Calculated properties

[LDA] KAlSe2 in I-42d: volume = 27 Å³ per atom
[HSE06] CdGeO3 perovskite in Pnma: theoretical band gap = 2.9 eV